Relaxed structures from a DFT study of interstitial H near the interface of HfO2/SiO2 on Si(001)

They can include metastable forms and reference structures, such as a clean host or a free molecule. Learned potentials proposed many of the starting structures, and made any amorphous part.

A periodic cell (H5Hf33O130Si122, charge -1), relaxed in r2SCAN:
290
Lattice="10.8885 0 0 0 10.8885 0 1.0762 -0.3654 37.9438" pbc="T T T"
O 2.904 2.635 0.13
Si 4.068 3.769 0.224
O 8.35 8.07 0.204
Si 9.48 9.242 0.248
Si 1.626 1.627 0.323
Si 2.033 7.027 0.354
Si 4.142 9.356 0.416
Si 7.564 1.777 0.532
Si 7.219 6.936 0.477
Si 9.217 3.555 0.553
Si 0.274 8.125 1.524
Si 2.855 0.011 1.606
Si 5.708 2.729 1.618
Si 8.51 -0.008 1.695
Si 3.066 5.406 1.655
Si 5.666 8.159 1.737
Si 0.151 2.713 1.762
Si 8.336 5.344 1.765
Si 4.306 1.336 2.953
Si 1.59 4.11 3.009
Si 9.812 6.76 2.966
Si 1.563 9.493 2.987
Si 7.066 9.543 3.031
Si 9.828 1.277 3.147
Si 6.956 4.06 3.126
Si 4.362 6.751 3.091
Si 2.958 2.707 4.339
Si 8.437 8.133 4.346
Si 5.66 -0.007 4.368
Si 8.386 2.671 4.408
Si 0.25 5.445 4.396
Si 2.941 8.141 4.362
Si 5.674 5.427 4.502
Si 0.285 10.812 4.464
Si 9.765 4.06 5.745
Si 4.313 9.504 5.739
Si 1.637 1.344 5.761
Si 7.015 1.332 5.758
Si 4.276 4.047 5.775
Si 1.593 6.803 5.755
Si 7.084 6.802 5.776
Si 9.765 9.472 5.771
Si 2.979 -0.014 7.134
Si 8.391 -0.033 7.095
Si 0.243 2.699 7.108
Si 5.665 2.7 7.113
Si 2.938 5.438 7.114
Si 8.423 5.419 7.136
Si 0.234 8.127 7.137
Si 5.691 8.157 7.116
Si 4.341 1.35 8.502
Si 9.745 1.333 8.457
Si 1.588 4.085 8.475
Si 7.026 4.055 8.476
Si 4.32 6.779 8.474
Si 9.77 6.78 8.516
Si 1.597 9.499 8.477
Si 7.054 9.517 8.486
Si 11.084 -0.049 9.813
Si 8.374 2.681 9.834
Si 2.982 2.755 9.821
Si 5.676 5.418 9.845
Si 2.977 8.154 9.84
Si 5.72 -0.002 9.852
Si 11.123 5.417 9.868
Si 8.394 8.149 9.863
Si 1.587 1.354 11.063
Si 9.707 4.06 11.183
Si 1.61 6.797 11.204
Si 7.013 6.79 11.212
Si 4.377 9.513 11.186
Si 7.052 1.335 11.273
Si 4.343 4.08 11.26
Si 9.732 9.512 11.254
Si 2.991 0.063 12.398
Si 11.084 2.633 12.423
Si 5.703 2.706 12.65
Si 8.363 5.437 12.569
Si 2.99 5.492 12.595
Si 5.702 8.16 12.621
Si 11.136 8.15 12.57
Si 8.355 -0.061 12.685
Si 1.551 4.021 13.702
Si 1.69 9.587 13.745
Si 4.302 1.295 13.93
Si 9.806 1.306 13.923
Si 9.756 6.795 13.927
Si 7.033 4.1 14.028
Si 4.274 6.902 14.042
Si 7.024 9.461 14.146
Si 2.644 2.503 15.065
Si 10.961 5.162 15.069
Si 0.579 0.167 15.161
Si 8.749 2.948 15.19
Si 3.3 8.758 15.225
Si 5.119 10.382 15.237
Si 5.869 5.751 15.309
Si 8.264 7.829 15.456
O 1.591 1.372 15.607
O 9.868 4.063 15.675
O 7.085 6.745 15.764
H 0.865 5.788 16.151
O 3.062 3.328 16.403
O 8.2 2.175 16.522
H 5.398 -0.076 16.637
O 11.218 10.236 16.564
O 5.117 5.411 16.716
O 2.515 8.651 16.695
O 8.932 8.098 16.941
Si 1.304 9.359 17.544
O 6.494 3.564 17.868
Si 7.871 2.723 18.012
Si 2.6 3.383 17.955
O 10.039 5.916 17.98
O 1.079 3.985 18.08
Si 5.326 4.655 18.122
Si 9.801 7.508 18.192
O 11.246 8.238 18.223
O 9.237 3.477 18.502
O 2.683 1.898 18.561
O 3.84 4.208 18.631
Si 10.511 4.505 18.652
O 1.973 10.266 18.703
O 7.44 1.521 18.975
O 5.958 5.581 19.288
Si 2.073 0.771 19.533
O 9.02 7.762 19.618
O 0.57 1.293 19.888
O 6.662 10.096 19.995
O 10.732 4.769 20.218
Si 7.532 0.567 20.266
O 9.131 0.287 20.436
Si 6.397 5.219 20.81
O 2.937 0.607 20.88
Si 10.392 1.062 21.058
O 7.84 4.556 21.074
Si 9.21 8.025 21.215
Hf 5.994 8.836 21.343
O 5.29 4.193 21.441
O 6.397 6.698 21.496
O 10.385 8.984 21.568
O 7.082 1.238 21.654
O 3.255 5.791 21.664
Hf 9.725 4.498 21.837
O 4.135 8.263 21.825
O 10.038 2.452 21.891
O 7.875 8.608 22.048
O 9.331 6.614 22.067
O 2.863 3.174 22.169
Si 3.893 4.402 22.198
O 1.547 7.721 22.163
O 11.04 0.311 22.339
Si 3.019 7.225 22.364
O 5.373 10.327 22.588
Hf 3.163 1.066 22.797
O 11.3 4.847 23.143
Hf 0.695 9.267 23.128
Hf 7.597 6.687 23.331
O 2.587 9.985 23.291
Hf 6.583 0.89 23.548
O 4.911 2.004 23.587
O 1.598 1.842 23.729
O 6.479 5.063 23.81
O 3.842 4.645 23.851
O 8.869 4.907 23.941
Hf 10.441 1.573 23.967
O 8.416 2.022 24
O 3.363 7.261 24.039
O 5.885 7.676 24.005
Hf 1.85 3.861 24.18
Hf 4.437 9.252 24.156
Hf 10.437 6.074 24.736
O 11.47 7.87 24.669
O 10.638 10.632 24.73
O 8.738 7.499 24.783
O 6.237 10.189 24.894
Hf 7.505 3.651 25.009
Hf 5.048 5.973 24.978
O 3.733 0.368 25.055
O 11.007 3.106 25.254
O 6.591 1.718 25.544
O 1.388 5.52 25.463
Hf 4.549 2.24 25.727
O 2.724 3.045 25.897
O 5.592 4.056 25.907
Hf 2.168 7.352 26.022
O 3.729 8.812 26.049
O 6.695 6.332 26.312
O 3.768 6.056 26.501
O 8.607 9.806 26.526
O 9.79 6.04 26.599
Hf 6.829 -0.196 26.766
O 1.464 0.808 26.83
Hf 8.306 7.633 26.791
Hf 10.53 10.456 26.793
O 7.998 3.813 26.893
O 1.3 9.157 26.878
Hf 3.025 10.51 26.94
O 9.922 1.486 27.028
Hf 0.945 2.748 27.172
O 4.706 0.927 27.346
O 6.482 8.881 27.572
Hf 6.517 4.972 27.89
O 9.987 7.988 28.012
O 1.972 6.948 28.074
O 7.274 1.181 28.189
O 10.394 3.96 28.174
O 2.242 3.833 28.314
Hf 8.883 2.545 28.383
O 4.911 3.731 28.428
Hf 3.396 5.5 28.503
O 8.026 6.234 28.53
Hf 9.957 5.892 28.755
O 5.222 6.452 28.851
O 2.788 9.801 28.902
O 10.634 10.37 28.857
Hf 0.852 8.551 28.983
Hf 5.598 1.929 29.201
O 0.915 1.913 29.301
O 7.303 3.524 29.387
Hf 5.725 8.406 29.402
O 5.414 10.572 29.694
O 3.711 1.58 29.854
O 11.079 6.968 30.098
Hf 2.329 3.008 30.206
O 9.293 1.939 30.262
O 2.906 5.127 30.381
O 7.345 8.244 30.36
Hf 10.904 0.525 30.569
Hf 3.613 10.467 30.59
O 9.52 4.74 30.67
O 4.385 8.561 30.924
O 0.898 9.389 30.878
O 5.836 2.555 31.202
Hf 7.908 3.284 31.408
O 1.912 0.902 31.572
O 1.005 3.724 31.638
Si 10.527 4.556 31.918
Si 7.672 8.409 31.937
O 3.483 3.399 32.097
O 7.02 4.968 32.059
Hf 11.128 7.901 32.135
O 9.856 0.054 32.197
O 2.353 7.235 32.241
O 9.133 7.836 32.178
O 7.429 9.948 32.338
Si 4.818 2.589 32.489
Hf 2.485 5.202 32.469
O 7.79 1.683 32.556
O 11.195 5.847 32.607
O 4.235 1.069 32.691
O 6.45 7.608 32.739
O 3.093 9.875 32.75
Si 8.41 0.242 32.884
O 4.658 5.975 32.944
Si 2.674 0.549 33.025
O 9.601 3.668 32.955
Hf 3.977 8.006 32.975
Si 6.308 5.962 33.083
O 5.523 3.222 33.809
O 11.144 8.718 33.931
O 1.873 0.986 34.288
O 2.384 5.203 34.416
O 8.38 0.083 34.509
O 7.09 5.877 34.511
Si 9.836 3.442 34.643
O 3.334 7.631 34.819
O 11.238 2.751 34.917
O 3.648 2.278 35.242
O 8.55 2.625 35.17
O 9.551 4.943 35.192
O 9.184 7.493 35.241
Si 5.184 2.658 35.335
Si 8.415 6.075 35.445
Si 2.374 6.452 35.439
Si 10.695 8.133 35.358
Si 7.839 1.218 35.523
O 6.221 1.4 35.502
Si 1.953 2.14 35.572
O 11.749 6.96 35.727
H 1.967 3.372 36.391
O 5.519 3.685 36.58
O 10.774 9.21 36.6
O 1.952 1.002 36.844
O 2.84 5.904 36.893
O 8.272 0.779 37.01
O 7.837 5.99 36.966
H 10.699 3.613 37.143
H 5.88 9.57 37.16
O 4.146 7.851 37.876

A periodic cell (H5Hf33O130Si122, charge -1), relaxed in r2SCAN:
290
Lattice="10.8885 0 0 0 10.8885 0 1.0762 -0.3654 37.9438" pbc="T T T"
O 2.905 2.699 0.173
O 8.42 8.176 0.235
Si 4.079 3.832 0.261
Si 2.085 7.018 0.321
Si 9.582 9.318 0.302
Si 1.655 1.683 0.432
Si 4.176 9.377 0.4
Si 7.331 6.989 0.453
Si 7.588 1.798 0.569
Si 9.275 3.557 0.62
Si 0.336 8.125 1.532
Si 2.907 0.027 1.625
Si 5.74 2.779 1.635
Si 8.555 0.03 1.739
Si 3.093 5.447 1.701
Si 5.717 8.173 1.703
Si 8.398 5.385 1.779
Si 0.177 2.733 1.874
Si 4.347 1.37 2.97
Si 9.866 6.787 2.992
Si 1.608 9.505 3.001
Si 7.097 9.558 3.033
Si 1.633 4.146 3.066
Si 6.998 4.106 3.136
Si 4.416 6.792 3.101
Si 9.848 1.29 3.222
Si 5.695 0.012 4.377
Si 2.997 2.726 4.371
Si 8.407 2.708 4.442
Si 0.282 5.476 4.438
Si 2.99 8.17 4.381
Si 8.47 8.154 4.358
Si 5.71 5.458 4.518
Si 0.324 10.813 4.495
Si 1.668 1.36 5.784
Si 7.04 1.354 5.777
Si 4.315 4.073 5.794
Si 9.793 4.087 5.777
Si 1.635 6.832 5.779
Si 7.118 6.827 5.795
Si 4.348 9.532 5.762
Si 9.793 9.483 5.795
Si 8.418 -0.014 7.111
Si 0.269 2.714 7.129
Si 5.69 2.718 7.135
Si 2.969 5.457 7.133
Si 5.72 8.178 7.135
Si 3.007 0.005 7.158
Si 8.446 5.441 7.162
Si 0.263 8.143 7.16
Si 4.363 1.371 8.523
Si 9.768 1.35 8.477
Si 1.613 4.103 8.49
Si 7.048 4.073 8.496
Si 4.346 6.799 8.492
Si 9.794 6.798 8.537
Si 1.619 9.518 8.498
Si 7.079 9.538 8.504
Si 11.103 -0.034 9.833
Si 2.999 2.771 9.84
Si 5.739 0.014 9.867
Si 8.391 2.695 9.852
Si 5.694 5.433 9.865
Si 11.142 5.428 9.884
Si 2.995 8.168 9.857
Si 8.414 8.166 9.88
Si 1.602 1.37 11.081
Si 9.722 4.074 11.198
Si 1.624 6.808 11.219
Si 7.03 6.806 11.227
Si 4.392 9.53 11.198
Si 7.066 1.349 11.29
Si 4.357 4.094 11.278
Si 9.747 9.525 11.273
Si 3.005 0.076 12.412
Si 11.092 2.643 12.438
Si 8.374 5.447 12.583
Si 2.998 5.502 12.61
Si 5.711 8.173 12.63
Si 11.146 8.156 12.585
Si 8.363 -0.052 12.7
Si 5.712 2.716 12.666
Si 1.555 4.032 13.717
Si 1.699 9.596 13.752
Si 4.31 1.305 13.949
Si 9.809 1.316 13.935
Si 9.762 6.802 13.943
Si 7.04 4.112 14.04
Si 4.278 6.918 14.047
Si 7.026 9.472 14.158
Si 2.642 2.507 15.077
Si 10.964 5.168 15.089
Si 0.578 0.168 15.166
Si 8.748 2.952 15.206
Si 3.299 8.767 15.24
Si 5.863 5.76 15.315
Si 5.122 10.39 15.256
Si 8.258 7.837 15.461
O 1.592 1.369 15.611
O 9.872 4.064 15.687
O 7.08 6.752 15.771
H 0.869 5.793 16.169
O 3.04 3.332 16.416
O 8.184 2.173 16.526
O 11.207 10.229 16.56
H 5.407 -0.07 16.655
O 5.089 5.422 16.707
O 2.502 8.647 16.701
O 8.924 8.113 16.94
Si 1.288 9.354 17.549
O 6.459 3.568 17.838
Si 7.833 2.725 18.014
Si 2.567 3.386 17.967
O 10.014 5.917 17.97
O 1.045 3.985 18.084
Si 5.294 4.658 18.112
Si 9.78 7.508 18.194
O 11.227 8.235 18.227
O 9.197 3.482 18.501
O 2.652 1.903 18.574
O 3.809 4.218 18.63
Si 10.475 4.506 18.654
O 1.954 10.268 18.7
O 7.381 1.534 18.979
O 5.929 5.58 19.274
Si 2.038 0.77 19.54
O 8.977 7.755 19.605
O 11.416 1.282 19.878
O 6.607 10.093 19.977
O 10.687 4.773 20.218
Si 7.478 0.562 20.26
O 9.081 0.284 20.405
Si 6.343 5.21 20.803
O 2.895 0.599 20.886
Si 10.34 1.054 21.041
O 7.781 4.541 21.066
Si 9.149 8.014 21.206
Hf 5.936 8.832 21.327
O 5.225 4.187 21.418
O 6.339 6.69 21.485
O 3.188 5.782 21.634
O 10.32 8.979 21.554
O 7.035 1.215 21.657
Hf 9.668 4.489 21.831
O 4.076 8.252 21.792
O 9.978 2.443 21.872
O 7.814 8.6 22.033
O 9.264 6.602 22.05
O 1.486 7.72 22.126
O 2.803 3.163 22.155
Si 3.829 4.396 22.176
O 10.977 0.3 22.324
Si 2.955 7.218 22.333
O 5.322 10.308 22.583
Hf 3.099 1.062 22.809
O 11.235 4.844 23.132
Hf 11.518 9.252 23.112
Hf 7.533 6.673 23.32
O 2.521 9.97 23.274
Hf 6.521 0.873 23.553
O 4.856 1.995 23.583
O 1.52 1.841 23.71
O 3.776 4.645 23.826
O 6.414 5.049 23.787
O 8.802 4.893 23.93
Hf 10.37 1.563 23.95
O 8.346 2.016 23.989
O 3.297 7.255 24.007
O 5.822 7.665 23.992
Hf 4.366 9.234 24.135
Hf 1.788 3.854 24.164
O 11.398 7.84 24.637
Hf 10.364 6.046 24.744
O 10.56 10.623 24.709
O 8.679 7.482 24.769
O 6.142 10.178 24.907
O 3.645 0.369 25.024
Hf 7.437 3.639 25
Hf 4.981 5.963 24.955
O 10.93 3.107 25.237
O 6.526 1.701 25.545
O 1.32 5.502 25.458
Hf 4.484 2.226 25.732
O 2.659 3.026 25.859
O 5.522 4.045 25.886
Hf 2.086 7.345 26.001
O 3.646 8.804 26.024
O 6.636 6.297 26.284
O 3.692 6.059 26.467
O 8.523 9.811 26.498
O 9.717 6.015 26.61
Hf 6.732 -0.224 26.784
O 1.373 0.806 26.796
Hf 8.227 7.622 26.769
O 1.195 9.145 26.839
Hf 10.438 10.458 26.777
O 7.933 3.792 26.887
Hf 2.925 10.497 26.897
O 9.84 1.494 27.017
Hf 0.853 2.737 27.154
O 4.624 0.883 27.326
O 6.466 8.813 27.56
Hf 6.436 4.933 27.866
O 1.869 6.93 28.044
O 9.882 7.973 28.005
O 7.196 1.174 28.179
O 10.313 3.957 28.224
O 2.196 3.764 28.26
Hf 8.807 2.526 28.394
O 4.843 3.662 28.379
Hf 3.292 5.471 28.453
O 7.918 6.237 28.538
Hf 9.851 5.89 28.773
O 5.148 6.373 28.814
O 2.658 9.774 28.841
O 10.529 10.361 28.835
Hf 11.628 8.537 28.972
Hf 5.516 1.901 29.196
O 11.714 1.878 29.292
O 7.224 3.524 29.393
Hf 5.758 8.283 29.394
O 5.381 10.5 29.616
O 3.641 1.53 29.857
O 10.955 6.974 30.105
Hf 2.231 2.995 30.195
O 9.19 1.901 30.265
O 2.709 5.111 30.283
O 7.288 8.18 30.507
Hf 3.575 10.387 30.47
Hf 10.812 0.508 30.566
O 9.393 4.695 30.809
O 4.324 8.47 30.759
O 11.67 9.403 30.853
O 5.76 2.516 31.206
Hf 7.806 3.288 31.41
O 1.818 0.903 31.603
O 0.918 3.727 31.59
O 3.388 3.391 32.02
Si 10.482 4.553 32.001
Si 7.61 8.391 32.08
O 9.755 0.057 32.213
O 6.927 4.864 32.217
Hf 11.091 7.949 32.189
O 2.202 7.341 32.267
O 9.095 7.916 32.343
Hf 2.464 5.298 32.387
O 4.335 5.992 32.412
Si 4.716 2.621 32.47
O 3.159 9.837 32.544
O 7.317 9.943 32.45
O 7.738 1.728 32.631
O 11.106 5.887 32.631
O 4.173 1.121 32.81
Hf 4.05 7.864 32.815
Si 8.324 0.26 32.925
Si 2.68 0.44 32.934
O 6.44 7.512 32.905
O 9.774 3.623 33.168
Si 6.588 5.886 33.419
O 5.355 3.256 33.824
O 11.287 8.885 33.951
O 1.966 0.653 34.339
O 7.97 5.856 34.28
O 2.407 5.224 34.387
H 5.577 5.673 34.438
O 8.342 0.148 34.56
Si 10.102 3.439 34.789
O 3.656 7.543 34.753
O 11.569 2.746 35.1
O 3.513 2.437 35.38
O 8.828 2.615 35.35
Si 5.12 2.76 35.358
Si 2.621 6.459 35.393
O 9.594 7.534 35.412
Si 11.017 8.311 35.417
O 6.262 1.593 35.535
Si 2 1.828 35.461
O 10.061 4.903 35.474
Si 8.93 6.082 35.519
Si 7.88 1.308 35.577
O 1.25 7.224 35.801
O 5.441 3.784 36.603
O 10.984 9.366 36.691
O 1.919 1.16 36.945
O 3.016 5.84 36.866
O 8.081 6.005 36.92
O 8.223 0.796 37.07
H 5.893 9.606 37.142
H 10.899 3.575 37.254
O 4.164 7.883 37.874

A periodic cell (H5Hf33O130Si122, charge +1), relaxed in r2SCAN:
290
Lattice="10.8885 0 0 0 10.8885 0 1.0762 -0.3654 37.9438" pbc="T T T"
O 2.886 2.707 0.11
O 8.38 8.117 0.173
Si 4.063 3.835 0.282
Si 9.538 9.259 0.272
Si 1.624 1.716 0.427
Si 2.053 7.037 0.361
Si 4.146 9.38 0.407
Si 7.268 6.981 0.525
Si 7.549 1.788 0.567
Si 9.222 3.569 0.604
Si 0.298 8.128 1.549
Si 2.867 0.037 1.61
Si 5.712 2.771 1.647
Si 8.535 0.013 1.705
Si 3.067 5.45 1.709
Si 5.677 8.197 1.74
Si 8.362 5.378 1.806
Si 0.141 2.76 1.857
Si 4.31 1.369 2.973
Si 9.834 6.784 3.007
Si 1.577 9.52 3.002
Si 7.081 9.571 3.043
Si 1.601 4.153 3.071
Si 4.384 6.796 3.118
Si 9.822 1.289 3.194
Si 6.964 4.097 3.155
Si 5.671 0.022 4.381
Si 2.967 2.731 4.373
Si 8.385 2.699 4.438
Si 0.259 5.481 4.449
Si 2.957 8.179 4.386
Si 8.444 8.161 4.368
Si 5.682 5.46 4.529
Si 0.295 10.827 4.491
Si 1.643 1.365 5.786
Si 7.017 1.359 5.783
Si 4.287 4.076 5.799
Si 9.769 4.084 5.775
Si 1.61 6.84 5.786
Si 7.094 6.831 5.801
Si 4.326 9.536 5.761
Si 9.772 9.493 5.796
Si 8.396 -0.009 7.114
Si 0.248 2.72 7.132
Si 5.67 2.725 7.137
Si 2.947 5.464 7.137
Si 5.698 8.184 7.138
Si 2.987 0.01 7.157
Si 8.427 5.443 7.161
Si 0.241 8.153 7.164
Si 4.347 1.374 8.523
Si 9.749 1.355 8.478
Si 1.594 4.109 8.492
Si 7.03 4.078 8.498
Si 4.328 6.804 8.495
Si 9.776 6.803 8.537
Si 1.603 9.524 8.5
Si 7.061 9.542 8.505
Si 11.087 -0.028 9.832
Si 2.985 2.777 9.838
Si 5.724 0.019 9.869
Si 8.376 2.701 9.852
Si 5.68 5.44 9.865
Si 11.128 5.437 9.885
Si 2.981 8.174 9.858
Si 8.399 8.172 9.879
Si 1.591 1.375 11.077
Si 9.71 4.08 11.196
Si 1.612 6.815 11.22
Si 7.018 6.813 11.226
Si 4.381 9.533 11.2
Si 7.054 1.353 11.289
Si 4.345 4.099 11.275
Si 9.734 9.531 11.271
Si 2.995 0.081 12.408
Si 11.085 2.65 12.433
Si 2.99 5.507 12.607
Si 8.368 5.459 12.578
Si 5.704 8.178 12.634
Si 11.136 8.166 12.585
Si 8.354 -0.045 12.7
Si 5.703 2.722 12.662
Si 1.549 4.036 13.713
Si 1.693 9.603 13.752
Si 4.304 1.307 13.942
Si 9.809 1.322 13.93
Si 9.757 6.811 13.943
Si 7.038 4.119 14.029
Si 4.274 6.915 14.049
Si 7.021 9.479 14.16
Si 2.64 2.51 15.067
Si 10.961 5.176 15.082
Si 0.578 0.179 15.167
Si 8.752 2.968 15.188
Si 3.298 8.766 15.23
Si 5.87 5.761 15.31
Si 5.114 10.394 15.254
Si 8.254 7.843 15.463
O 1.59 1.382 15.625
O 9.87 4.077 15.696
O 7.077 6.758 15.78
H 0.866 5.8 16.165
O 3.061 3.339 16.405
O 8.185 2.191 16.514
O 11.209 10.238 16.566
H 5.391 -0.063 16.655
O 5.119 5.402 16.716
O 2.502 8.638 16.697
O 8.916 8.108 16.956
Si 1.292 9.349 17.534
Si 2.589 3.387 17.948
O 6.468 3.541 17.906
Si 7.858 2.717 18.004
O 10.026 5.915 17.985
O 1.063 3.976 18.083
Si 5.307 4.645 18.116
Si 9.79 7.507 18.19
O 11.231 8.241 18.238
O 9.215 3.475 18.517
O 2.68 1.901 18.559
O 3.82 4.216 18.64
Si 10.495 4.497 18.634
O 1.967 10.254 18.699
O 7.457 1.495 18.96
O 5.936 5.573 19.293
Si 2.061 0.765 19.503
O 9.007 7.738 19.63
O 11.446 1.287 19.872
O 6.662 10.072 19.978
Si 7.529 0.547 20.245
O 10.714 4.756 20.212
O 9.122 0.253 20.455
Si 6.359 5.183 20.804
O 2.919 0.595 20.864
Si 10.391 1.038 21.04
O 7.806 4.541 21.104
Si 9.181 7.991 21.221
Hf 5.98 8.796 21.288
O 5.259 4.149 21.439
O 6.342 6.654 21.516
O 7.061 1.219 21.634
O 10.331 8.968 21.611
O 3.232 5.762 21.67
Hf 9.704 4.473 21.807
O 10.022 2.42 21.894
O 4.13 8.237 21.915
O 7.827 8.557 22.043
O 9.312 6.584 22.087
O 2.81 3.153 22.167
Si 3.863 4.364 22.188
O 1.528 7.703 22.155
O 11.066 0.297 22.322
Si 2.99 7.186 22.376
O 5.388 10.27 22.561
Hf 3.11 1.043 22.766
O 11.267 4.823 23.148
Hf 0.676 9.245 23.121
Hf 7.555 6.628 23.315
O 2.571 9.966 23.291
Hf 6.552 0.856 23.509
O 4.869 1.955 23.564
O 1.572 1.826 23.753
O 6.441 5.004 23.83
Hf 10.414 1.553 23.93
O 3.819 4.59 23.854
O 8.385 1.988 24.002
O 8.834 4.868 23.955
O 5.856 7.607 24.05
O 3.317 7.198 24.055
Hf 4.425 9.19 24.107
Hf 1.819 3.839 24.169
Hf 10.403 6.043 24.72
O 11.436 7.84 24.664
O 10.604 10.617 24.722
O 8.696 7.453 24.78
O 6.199 10.152 24.877
Hf 7.485 3.61 25.004
Hf 5.01 5.925 24.981
O 3.695 0.347 25.067
O 10.963 3.081 25.255
O 6.548 1.678 25.534
O 1.347 5.489 25.471
Hf 4.508 2.213 25.692
O 2.684 3.028 25.914
O 5.566 4.018 25.947
Hf 2.129 7.327 26
O 3.685 8.78 26.02
O 6.661 6.291 26.334
O 3.734 6.023 26.519
O 8.586 9.766 26.519
O 9.753 6.003 26.603
Hf 6.813 -0.228 26.725
O 1.425 0.786 26.847
Hf 8.272 7.585 26.766
Hf 10.504 10.434 26.769
O 7.964 3.768 26.908
O 1.252 9.128 26.869
Hf 3 10.488 26.885
O 9.892 1.46 27.035
Hf 0.904 2.728 27.137
O 4.646 0.934 27.357
O 6.448 8.846 27.54
Hf 6.469 4.927 27.878
O 9.945 7.935 28.031
O 1.915 6.912 28.072
O 7.224 1.14 28.184
O 10.353 3.919 28.206
O 2.186 3.817 28.337
Hf 8.836 2.506 28.358
O 4.847 3.706 28.471
Hf 3.352 5.486 28.486
O 7.987 6.17 28.549
Hf 9.92 5.863 28.74
O 5.187 6.416 28.859
O 2.753 9.72 28.861
O 10.585 10.332 28.867
Hf 11.692 8.511 28.964
Hf 5.548 1.897 29.174
O 0.888 1.863 29.339
O 7.234 3.452 29.392
Hf 5.735 8.357 29.359
O 5.366 10.505 29.663
O 3.682 1.518 29.9
O 11.048 6.934 30.126
Hf 2.307 2.963 30.18
O 9.235 1.895 30.269
O 7.372 8.267 30.32
O 2.877 5.139 30.408
Hf 3.566 10.383 30.505
Hf 10.848 0.495 30.564
O 9.441 4.677 30.736
O 4.389 8.481 30.901
O 0.902 9.368 30.88
O 5.772 2.551 31.241
Hf 7.859 3.213 31.366
O 1.886 0.866 31.608
O 0.941 3.7 31.589
Si 7.693 8.447 31.886
Si 10.462 4.502 31.952
O 3.408 3.415 32.11
O 7.094 4.936 32.085
Hf 11.126 7.906 32.127
O 9.827 0.076 32.249
O 9.143 7.876 32.185
O 2.38 7.2 32.282
O 7.402 9.965 32.322
Hf 2.294 5.174 32.373
Si 4.753 2.624 32.517
O 7.753 1.7 32.616
O 11.151 5.81 32.627
O 6.504 7.579 32.692
O 3.163 9.845 32.7
Si 8.369 0.25 32.921
O 4.199 1.128 32.862
Hf 4.015 8.031 32.937
Si 2.688 0.489 32.992
O 9.717 3.589 33.088
Si 6.578 5.981 33.143
O 4.89 5.938 33.227
O 5.382 3.322 33.854
H 4.43 5.405 33.913
O 11.217 8.761 33.909
O 1.892 0.748 34.331
O 2.675 5.246 34.34
O 8.268 0.076 34.543
O 7.351 5.872 34.53
Si 9.993 3.426 34.747
O 3.475 7.671 34.807
O 11.526 2.875 35.05
O 3.476 2.502 35.327
O 8.78 2.522 35.269
O 9.737 4.91 35.316
O 9.346 7.483 35.266
Si 5.1 2.766 35.389
Si 2.525 6.476 35.414
Si 10.836 8.159 35.354
O 6.199 1.555 35.5
Si 1.948 1.923 35.465
Si 8.617 6.072 35.541
Si 7.815 1.24 35.571
O 11.886 6.949 35.6
O 5.439 3.796 36.604
O 10.934 9.198 36.615
O 1.861 1.244 36.925
O 2.913 5.897 36.872
O 7.941 5.985 37.002
O 8.167 0.776 37.061
H 5.865 9.588 37.136
H 10.787 3.617 37.215
O 4.148 7.872 37.859
